Calculated properties

Q: What does r2SCAN+rVV10 give for manganese ditelluride in Cmce, #64 (+0.8% biaxial strain in the (001) plane)?
A: The DOS near E<sub>F</sub> (about ±0.2 eV) is 0.422 states/eV per atom, the spin polarization around the Fermi energy is 65.69 %, the maximum spin magnetic moment on a single atom is 3.687 Bohr magnetons, the total energy per atom referenced to zero strain is 0.764 meV/atom and the average in-plane stress (σ<sub>xx</sub> + σ<sub>yy</sub>)/2 (tensile > 0) is 0.591 GPa.
In experiments on unstrained MnTe2 (cubic, Pa-3), the ordered moment is 5 μB (for Mn, 4.2 K).

Q: What does r2SCAN+rVV10 give for TaW<sub>3</sub>Se<sub>8</sub> in P-6m2, #187 (+1.6% biaxial strain in the (0001) plane, other dimensions held)?
A: The DOS near E<sub>F</sub> (about ±0.4 eV) is 0.197 states/eV per atom.

Q: What does r2SCAN+D3(BJ) give for Cu3VO4 in P-3m1 (remark: doubtful)?
A: The average electron effective mass is 5.28 m_e.

Q: What does HSE06 give for Ti<sub>4</sub>InN<sub>3</sub> in P6<sub>3</sub>/mmc, #194?
A: The calculated energy band gap is 0.00 eV.